formula	space group	case	method	remark	result
C4H7I2NTe2	Cc	+1.2% uniaxial strain along [001]	PBEsol	-	hole conductivity effective mass (directional harmonic mean) 3.134 m_e
Sc4TiSe3	Cmmm	-	PBEsol+SOC	not the ground state	N(E) within ~0.2 eV of E_F 0.780 states/eV per atom; largest single-site spin moment (m_max) 1.522 Bohr magnetons; maximum magnitude of the site-projected orbital moment 0.018 Bohr magnetons